With LC-ωPBE-D3(BJ)/SMD//B3LYP-D4, we obtain for the aqueous cleavage of the Ga-O bond of [Ga(OH)3-OSi(OH)3]⁻ (a cluster model of a silicate of Ga) by HF with H3O⁺ (3 further explicit waters, etchant at 1 mol/L, its parts already together, a path on which the metal first binds the new group) (remark: this method missed its lab check; the change with temperature is unreliable; the metal has fewer neighbors than in many solids, so may react far more easily than its film; the metal may hold too few waters; ωB97M-V's barriers on metals are below measured ones; forms with a further bridge, which can be much lower, were left out) a lg(k/s⁻¹) per bond from Eyring theory at 80 °C and c(preassociated etchant) = 1 mol/L of 8.8.
Calculations on the aqueous cleavage of the Si-N bond of Si(NH2)3-NHSi(OH)3 (a cluster model of silicon nitride) by water (helped by H3PO4) (3 further explicit waters, etchant at 1 mol/L, associative path) with ωB97M-V/SMD//B3LYP-D4 (remark: this method missed its lab check; probably overstates the barrier, as another protonated group would leave first; another path, with a much lower barrier, may be taken instead; ωB97M-V's Si-N barriers are far below those from measured etch rates) yield a gas-phase electronic contribution to ΔG‡ at 25 °C of -4.1 kJ/mol, a continuum solvation contribution to ΔG‡ at 25 °C of 118.7 kJ/mol, a ΔZPVE term in ΔG‡ (25 °C) of -23.5 kJ/mol, a thermal correction to ΔH‡ at 25 °C (ZPE not included) of 2.9 kJ/mol and an entropy correction (-TΔS) to the Gibbs activation energy at 25 °C of -7.1 kJ/mol.
Calculations on a (110) superlattice of perovskite SrTiO3 and LaScO3 (1 and 1 cation planes in turn, stress-free, space group P21) with r2SCAN+rVV10 (remark: not checked against measurements) yield an O contribution to the valence band maximum of 0.95, a Ti contribution to the conduction band minimum of 0.78, a Sc contribution to the conduction band minimum of 0.10 and an O contribution to the conduction band minimum of 0.06.
Calculations on one Pb adatom on unsupported graphene with a four-atom hole (a C and its three first neighbours) whose 6 dangling bonds are each passivated by one H (adsorption site, 74-atom periodic sheet) with r2SCAN+rVV10 yield an adatom-side work function of 3.78 eV.
Calculations on gaseous LaH2(OH) (name: dihydrido(hydroxo)lanthanum) with ωB97X-D3(BJ) yield a zero-point energy E_ZP of 0.557 eV, a lowest harmonic vibrational wavenumber of 244 1/cm and a highest harmonic frequency of 3979 1/cm.
With DFT-r2SCAN, we obtain for an O atom (bonded to 2 In, 1 Ga and 1 Zn; 3.13 Å from the defect) at an O vacancy (charge 0; the missing O was bonded to 3 In; nearest metals In at 1.7 Å, In at 1.9 Å, In at 2.0 Å, Zn at 3.1 Å and Zn at 3.4 Å) in low-density non-crystalline InGaZnO4 (mass density 4.75 g/cm³) (remark: not checked against measurements; a learned potential made the glass; with the core hole its sign may differ) an initial-state oxygen 1s core-electron binding energy minus its mean value in the film without defects of 0.17 eV and an O 1s binding energy shift in the initial-state approximation, relative to the same atom without the defect of -0.06 eV.
Calculations on octylphosphonic acid adsorbed on methylated a-SiO2 slab modeling SiOCH, bearing 2.8 Si-CH3 groups and 1.4 OH groups per nm² (2.90 nm² periodic slab model) with r2SCAN+rVV10 (remark: not checked against measurements; one patch of a glass that a learned potential made; the slab may have a lower form) yield an E_ads of the molecule (negative = bound) of -1.48 eV.
With r2SCAN+rVV10, we obtain for the perovskite polymorph of SrTiO3 ((111) film at +2% biaxial strain, space group Cc, pseudocubic axes a ≤ b ≤ c) (remark: not checked against measurements; functionals give different space groups) an a of 3.935 Å, a b of 3.938 Å, a cell parameter along the c axis of 3.938 Å, a V/Z of 60.99 Å3, a mean metal–anion–metal bridging angle between octahedra of 171.9 ° and a greatest deviation of any interaxial angle from 90° of 1.1 °.